Calculated properties

Compound  Space group  Functional  Result
monoclinic Tl2AgYBr6  P21/c  r2SCAN+rVV10  mean Bader charge (Tl) 0.71 e; mean Bader charge (Ag) 0.56 e; mean Bader charge (Y) 2.08 e; mean Bader charge (Br) -0.68 e
hexagonal Zr3AsP2  P63/mmc  DFT (r2SCAN)  mean Bader charge (Zr) 1.70 e; mean Bader charge (As) -1.51 e; mean Bader charge (P) -1.80 e
monoclinic CsNaSnBr4  P21/m  r2SCAN+rVV10  mean Bader charge (Cs) 0.85 e; mean Bader charge (Na) 0.87 e; mean Bader charge (Sn) 1.18 e; mean Bader charge (Br) -0.72 e
L12 NbCo3  Pm-3m  DFT (r2SCAN)  mean Bader charge (Nb) 1.20 e; mean Bader charge (Co) -0.40 e